DFT results

* Si(111), with one H on each top Si atom, etch step (*Si)Si(OH)3 + H2O(g) → *SiH + Si(OH)4(g) (H2O breaking the last Si-Si back bond), 1.15 nm² cell: rev-vdW-DF2//r2SCAN+rVV10 (remark: not checked against measurements; the reference surface relaxed to a lower form) reactant adsorption energy before reaction (negative means binding) -0.46 eV, ΔE_r from isolated reactants to desorbed products -0.73 eV, ΔE_rxn (separated reactants → adsorbed products, before desorption) -0.97 eV, product desorption energy 0.24 eV
* α-cristobalite SiO2(101) with 4.9 × 10¹⁴ F atoms per cm², ligand transfer F* + AlCl(CH3)2 → CH3* + AlFCl(CH3), which hands CH3 to a top Si atom (originally bonded to 3 O and 1 F), 1.63 nm² surface cell: rev-vdW-DF2//r2SCAN+rVV10 (remark: not checked against measurements) reactant adsorption energy before reaction (negative means binding) -0.45 eV, ΔE_r from isolated reactants to desorbed products -0.65 eV, ΔE_rxn (separated reactants → adsorbed products, before desorption) -1.15 eV, product desorption energy 0.50 eV